| Crystal | Space group | System | Method | Remark | Hole conductivity effective mass (directional harmonic mean) [m_0] | measured |
|---|---|---|---|---|---|---|
| CNa$_{2}$O$_{3}$ | C2/m | (010) plane strained biaxially by +2%, remaining dimensions unchanged | DFT-PBE | doubtful | 3.073 | - |
| Al$_{2}$Ga$_{5}$LaO$_{12}$ | R3 | - | DFT-PBEsol | doubtful | 1.764 | - |
| cinnabar HgTe | - | - | DFT-PBEsol | doubtful | 2.706 | HgTe (F-43m): hole mass = 0.4 m_e (weighted average) |
| KSbO3 | R-3 | - | LAK | doubtful | 4.048 | - |